{"formula": "N_O defect near the interface between amorphous Al2O3 and the amorphous InGa3Zn2O8 beneath it", "case": "at a depth of 2.5 Å in amorphous InGa3Zn2O8 from interface 1", "xc": "TASK", "remark": "one site in one model; shallow levels aren't counted; includes a wider rearrangement of the stack; a more oxidized form may be more stable", "stable defect charge at EF − EV = 0, with EV that of a-InGa3Zn2O8 [e]": 5, "q(EF = E_CBM), a-InGa3Zn2O8 [e]": -1}
{"formula": "interstitial O near the interface of amorphous HfO2 on amorphous InGa3Zn2O8", "case": "0.7 Å into the amorphous HfO2 from interface 1, bonded to 2 O at charge +2, bonded to 2 Hf + 2 Zn at charge -2", "xc": "HISS", "remark": "one site in one model; shallow levels aren't counted; includes a wider rearrangement of the stack", "stable defect charge at EF − EV = 0, with EV that of a-InGa3Zn2O8 [e]": 2, "q(EF = E_CBM), a-InGa3Zn2O8 [e]": -2}